Simulation summary

MnNi7 (Fm-3m) was studied in TM, where its N(E) within ~0.2 eV of EF equals 1.035 states/eV per atom, its spin polarization near EF equals -63.56 % and its highest spin moment of any atom equals 3.322 μB.
AgCu₄Pt₄Ti (Pmmm) was studied in optB88-vdW, where its N(E) within ~0.2 eV of EF equals 0.536 states/eV per atom.
CuNiRuTa (Pmmm) (-2.4% (001) biaxial strain, out-of-plane dimension fixed) was studied in DFT (PBEsol), where its N(E) within ~0.2 eV of EF equals 0.182 states/eV per atom, its Fermi-surface average of vF equals 4.279 10⁵ m/s, its strain energy Es equals 29.89 meV atom⁻¹ and its average in-plane normal stress (+ tensile, − compressive) equals -16.32 GPa.
Within OFR2, Ge₄MoTi (Cmmm) is found to have a N(E) within ~0.2 eV of EF of 0.413 states/eV per atom.
Ge₂MgPtSr (I4̄m2) (under biaxial strain of +0.75% in the (001) plane) was studied in HSE06 hybrid DFT, where its N(E) within ~0.2 eV of EF equals 0.270 states/eV per atom, its strain energy Es equals 0.988 meV atom⁻¹ and its average in-plane normal stress (+ tensile, − compressive) equals 1.027 GPa.
Within r2SCAN meta-GGA, Co4Pt (Immm) (on the lattice of Co4Ni) is found to have a N(E) within ~0.2 eV of EF of 0.826 states/eV per atom, a spin polarization near EF of -68.24 % and a highest spin moment of any atom of 1.921 μB.
CaLaPd₂Sb₂ (P3̄m1) was studied in HSE06 hybrid DFT, where its N(E) within ~0.2 eV of EF equals 0.286 states/eV per atom, its Voigt–Reuss–Hill shear modulus equals 29.48 GPa, its isotropic Young's modulus in the Voigt–Reuss–Hill (VRH) scheme equals 77.48 GPa, its C11 equals 146.0 GPa, its C12 equals 94.41 GPa and its C13 equals 35.45 GPa.
Within TM, Pt₂SSe₅Zr (P3m1) is found to have a N(E) within ~0.2 eV of EF of 0.114 states/eV per atom.
Sr2AuGa3 (P-6m2) was studied in MS2, where its N(E) within ~0.2 eV of EF equals 0.641 states/eV per atom.
Within TM, cadmium oxide (Fm3̄m) (under biaxial strain of -0.8% in the (001) plane) is found to have a N(E) within ~0.2 eV of EF of 0.200 states/eV per atom, a Fermi-surface average of vF of 2.152 10⁵ m/s, a strain energy Es of 1.429 meV atom⁻¹ and an average in-plane normal stress (+ tensile, − compressive) of -2.079 GPa.
AuSn₃Sr (I4mm) was studied in rSCAN, where its N(E) within ~0.2 eV of EF equals 0.265 states/eV per atom.
Within r2SCAN+SOC, TiMo2Ru (I4/mmm) (on the lattice of TiTa2Ru) is found to have a N(E) within ~0.2 eV of EF of 0.534 states/eV per atom.